Calculated properties

perovskite-phase CaHfO3, -2% biaxially strained (001) film, P21/m structure, pseudo-cubic axes a ≤ b, single-domain fixed-strain response at 0 K by LDA (remark: not checked against measurements) -> effective out-of-plane k value over ±1 MV/cm 28.3, field-induced polarization perpendicular to the film at 1 MV/cm 2.41 μC/cm2, out-of-plane Wst at 1 MV/cm 1.21 J/cm³
isolated Ti atom on suspended defect-free single-layer 2H-MoS2, strained 6% biaxially in tension, relaxed adsorbed position, 81 atoms per periodic cell of the sheet by HSE06+rVV10 on r2SCAN+rVV10 geometries (remark: the spin state depends on the k-mesh) -> highest occupied molecular orbital (HOMO) energy with respect to the vacuum on the atom's side of the sheet -4.92 eV, ε_LUMO relative to E_vac on the atom's side -4.32 eV
dissociative electron capture by gaseous Mo(CO)5(OH2) to form the Mo(CO)4(OH2)⁻ anion and neutral CO by PBE0-D3(BJ)//ωB97X-D3(BJ) (remark: not checked against measurements) -> reaction threshold energy from thermochemistry at 0 K 0.31 eV
Σ5 (210)[001] symmetric tilt grain boundary in fcc Cu, 0 K tensile test along the boundary normal without Poisson contraction, 30-site bicrystal, smallest width 3.6 Å, boundary separation 12 Å, cutoff energy 520 eV, strain referenced to the pristine bicrystal length, tensile positive by PBEsol -> axial stress at an applied strain of 18% 20.3 GPa, axial stress at an applied strain of 21% 21.4 GPa
amorphous H12Si108 (a-Si:H, 10 at.% H), reaction Si-Si + H2 → Si-H + H-Si of one molecule with one Si-Si bond, one typical site, d(Si–Si) = 2.33 Å, attacked Si bound to 4 Si, leaving Si to 4 Si, ∠(attacked–leaving–neighbor) = 89°, 111°, 134° by rev-vdW-DF2 on r2SCAN+rVV10 geometries (remark: barely checked against measurements; a learned potential made the glass; other bonds change too; some cells of the glass have a lower form; probably about 0.2 eV too low, to judge by coupled cluster on molecules) -> transition-state energy relative to the gas-phase molecule and pristine glass 1.68 eV
Si(111), with one H on each top Si atom, etch step (*Si)3SiH + HF(g) + H2O(g) → (*Si)3SiF + H2(g) + H2O(g) (HF replacing H, with H2O as the proton's relay), 1.15 nm² cell by transition-state theory on ωB97M-V//r2SCAN+rVV10 with a CCSD(T) cluster correction (remark: r2SCAN+rVV10 missed its lab check on barriers) -> base-10 logarithm of the forward rate constant in s⁻¹ at 25 °C, with the adsorbed state as the initial state -13.8, base-10 logarithm of the forward rate constant in s⁻¹ at 250 °C, with the adsorbed state as the initial state -3.5, base-10 logarithm of the forward rate constant in s⁻¹ at 600 °C, with the adsorbed state as the initial state 2.0
AlCl2 adsorbed on the Ru(0001) surface by rev-vdW-DF2 (remark: some starts fell apart, so it may be short-lived) -> net charge of the adsorbed species by Bader analysis 0.49 e, work function change upon adsorption at one adsorbate per 1.02 nm² 0.42 eV, highest-frequency harmonic mode of the adsorbate 527 1/cm
rutile tin dioxide, point defect Zn_Sn, q = -2, w/o free-carrier scattering, directional avg. by r2SCAN + T-matrix and Boltzmann transport (remark: this method missed its lab check on dopants that give free carriers; the defect's scattering is probably a little low; the change in the bonds probably reaches beyond the atoms calculated) -> critical defect concentration for a 10% drop in κL at 300 K 5.2e+19 cm^-3, critical defect concentration for a 50% drop in κL at 300 K 7.2e+20 cm^-3
wet-etch step in which HF in water breaks the Si-Ge bond of the SiGe cluster model SiH(GeH3)(OH)-GeH3, 3 additional explicit H₂O, etchant at 1 mol L⁻¹, associative reaction path by ωB97M-V/SMD//B3LYP-D4 (remark: this method missed its lab check) -> ΔE_elec of the reactant complex vs. separated reactants -37.6 kJ/mol, E_elec rel. to isolated reactants (TS1, Si-F formation, 2 × H transfer) 2.1 kJ/mol, electronic energy change from the separated reactants to the first intermediate (adduct) -7.5 kJ/mol, electronic energy of the second transition state (Si–Ge bond breaking) with respect to the isolated reactants 10.1 kJ/mol, electronic energy of the post-cleavage intermediate Int2 (new ligand on the central atom) relative to the separated-reactant asymptote 3.1 kJ/mol, E(TS3) − E(separated reactants) for the step with 2 H transfers 17.1 kJ/mol
regular Zn-O bond near the a-HfO2/a-InGaZn4O7 interface, 0.2 Å into the amorphous HfO2 from interface 1, total charge 0, reaction: among the atoms of Zn-O + H2O, a step that breaks O-Hf and O-H and forms Ga-O, Zn-O, Zn-O, O-Hf and O-H by r2SCAN+rVV10 + transition-state theory with a kT/h prefactor (remark: one path at one site in one model; a more direct path may be much lower; not checked against measurements) -> common logarithm of the forward rate coefficient in s⁻¹, with zero-point correction, at 125 °C 4.9, common logarithm of the forward rate coefficient in s⁻¹, with zero-point correction, at 400 °C 8.4
amorphous InGaZnO4 with an areal OH density of 6.9 groups/nm², reaction O-H* + O-Mg(C5H5)* → (O)2Mg* + CpH (later ligand exchange; following O-H* + MgCp2 → O-Mg(C5H5)* + CpH; the grafted Mg is bonded to one O and one OH of the surface), 1.16 nm² slab cell by RPBE//r2SCAN+rVV10 (remark: r2SCAN+rVV10 missed its lab check on barriers; may be largely strain; one patch of a glass that a learned potential made) -> forward activation energy 0.61 eV, reverse barrier height with respect to the products in their adsorbed state 0.35 eV, Ea,overall incl. desorption (largest energy increase from any state to a later one) 0.66 eV
β-gallium(III) oxide [C2/m], Mg_Ga-V_O complex, lowest-energy configuration for each charge state by DD-r2SCAN (remark: not checked against measurements) -> min eig(Pij), elastic dipole tensor, q = -1, EF − E_VBM = 0 (positive for expansion) -6.8 eV, elastic dipole P_mid (intermediate eigenvalue, positive for outward expansion of the crystal), charge -1, EF = VBM 0.7 eV, P1 in the -1 charge state for EF = Ev (elastic dipole principal values ordered P1 ≥ P2 ≥ P3, positive for dilatation of the crystal) 3.0 eV
amorphous Ga-Zn oxide (Ga:Zn = 5:1), O atom (bonded to 2 Ga and 1 Zn at 1.82 to 1.91 Å), defect-free, quenched sample 1 by r2SCAN (remark: such values missed their lab check; a learned potential made the glass) -> ¹⁷O quadrupole coupling constant (C_Q) 5.83 MHz, quadrupole asymmetry parameter η 0.52
NiLaP [P63/mmc], r2SCAN-optimized geometry by HSE06 -> (ρ₀λ)_a, constant mean free path 29.3 ×10⁻¹⁶ Ω m², ρλ along the c axis at constant λ 64.5 ×10⁻¹⁶ Ω m², ρλ product (constant mean free path, from the direction-averaged conductivity) 35.8 ×10⁻¹⁶ Ω m²
TiSi2 (titanium disilicide) [Cmcm], point defect F_i, other low-energy F position, 1 Si + 2 Ti coordination, distance to nearest ideal Si site 1.18 Å by r2SCAN (remark: rough, from a coarse k-mesh) -> relaxation volume ΔV_rel 14.5 Å³
Mo substituting for one Ta atom at a depth of 2.2 Å in Ta(110) by r2SCAN+rVV10 on rescaled rev-vdW-DF2 geometries (remark: the same calculation in rev-vdW-DF2 missed its lab check on pure metals) -> Mo-for-Ta substitution energy vs. solid molybdenum and tantalum -0.34 eV, energy of segregation from the corresponding site 4.6 Å deep to this site (negative if favorable) 0.06 eV